DFT results

We ran PBEsol on the (001) surface of TaPt2 in Pnma (8.5 Å film) and found that its N(E) within ~0.2 eV of E_F is 0.509 states/eV per atom.

We ran PBEsol+DMFT on the (100) face of BaEr2NiO5 (barium erbium nickel oxide) in Immm, #71 (slab thickness = 5.5 Å) and found that its maximum long-time d-shell magnetic moment in the paramagnetic phase is 1.871 μ_B and its max. d-shell μ_inst is 1.918 μ_B.

When a neutral vacancy on the strontium sublattice (VSr) in Sr-Ca-Au-Ga compound Sr2CaAu4Ga3 in P-4m2, #115 (relative to the pure elements, supercell of 30 atoms) is calculated with SevenNet-l3i5 (machine-learned potential), the defect formation energy is 2.39 eV.

We ran vdW-DF3-opt2 on a neutral barium interstitial (Ba_i) in Ba3In2O5Se in P4/mmm, #123 (relative to the pure elements, supercell of 33 atoms) (remark: doubtful: it includes the strain energy of another functional's geometry) and found that its defect formation energy is 4.59 eV.

We ran PBEsol on InAl3As3Sb in R3m and found that its lowest q = 0 optical phonon frequency ν_opt (minus sign if imaginary) is 41.65 cm^-1.

We ran EAM (force field) on TaWMo2 in P4/mmm and found that its volume is 16.3 Å^3/atom.

When an iron-on-chromium substitution (FeCr) in Ta-Mo-Cr compound Ta3Mo4Cr in P4/mmm, #123 (1-in-4 replacement) is calculated with BEEF-vdW, the N(E) within ~0.4 eV of E_F is 0.640 states/eV per atom, the spin polarisation in the vicinity of the Fermi level is 5.54 %, the total magnetization of the cell is 1.64 μ_B and the max. atomic spin moment m_s is 1.976 μ_B.

We ran PBEsol on Sr2TcO4 in I4/mmm and found that its N(E) within ~0.2 eV of E_F is 0.313 states/eV per atom.

When the Ti-In compound Ti8In in I4/mmm, #139 is calculated with r2SCAN, the volume is 17.7 Å^3/atom.

We ran MACE-MPA-0 (machine-learned potential) on BaAg2SnTe2SSe in P1 and found that its formation enthalpy is -0.65 eV per atom.

When Sc2SiGeO7 in Imma, #74 is calculated with PBEsol, the formation enthalpy is -2.96 eV per atom.

When a neutral tin interstitial (Sn_i) in Ba2Mg4Sn3Sb (barium magnesium tin antimonide) in P-4m2, #115 (relative to the pure elements, supercell of 40 atoms) is calculated with r2SCAN (remark: doubtful), the defect formation energy is 2.54 eV.